Computed values

When a substitutional Pb impurity at the Ba site (Pb_Ba) in orthorhombic barium mercury tin sulfide (BaHgSnS₄) (space group Ama2, no. 40) (1 in 4) is calculated with PET-MAD-S 1.6 (machine-learned potential), the substitution energy is 4.3 eV. When a substitutional Ta impurity at the Ge site (Ta_Ge) (site 2 of 2) in alpha-Ge₃N₄ (1 in 12) is calculated with MACE-MPA-0 (machine-learned potential), the substitution energy is -0.9 eV.